unpassivated germanium (100) in the p(2×2) tilted-dimer structure, surface Ge atom (bonded to 3 Ge, and to N of the adsorbate; 0.6 Å below the adsorbate-free surface's top heavy atom) beside the adsorbed product of the step SiH(NMe2)3 → SiH(NMe2)2* + NMe2*, adsorbate coverage of 0.78 per nm² / r2SCAN+rVV10 (remark: the product may have lower forms) / shortest bond length Ge-Ge 2.47 Å / longest bond length Ge-Ge 2.50 Å / bond length Ge-N (to the adsorbate) 2.12 Å